DFT results

[r²SCAN] Zn5Pd6As (Immm, no. 71): volume = 14.3 Å³ per atom
[r²SCAN] TiZr2Mg (P4/mmm, no. 123): volume = 21.6 Å³ per atom
[r²SCAN] InCuY (P63/mmc, no. 194): volume = 21.6 Å³ per atom
[r²SCAN] Ta5NbMn4 (P4/mmm): volume = 14.9 Å³ per atom
[r²SCAN] GaCu6Mn (P-6m2, no. 187): volume = 12.2 Å³ per atom
[r²SCAN] BiAgLi2Cl6 (R3, no. 146): volume = 23.2 Å³ per atom
[r²SCAN] Pt2NbTi (Cmmm, no. 65): volume = 15.8 Å³ per atom
[r²SCAN] Ga2Ni3Ba (P6/mmm, no. 191): volume = 16.5 Å³ per atom
[r2SCAN+rVV10] AmCs2O2Cl4 (C2/m, no. 12): volume = 28.3 Å³ per atom
[r²SCAN] Zn3Au4 (I4/mmm, no. 139): volume = 16.3 Å³ per atom
[r²SCAN] In2ZnCa3 (Cmmm, no. 65): volume = 27.1 Å³ per atom
[r2SCAN+rVV10] Cu2Rb2CsCl6 (C2/m, no. 12): volume = 31.8 Å³ per atom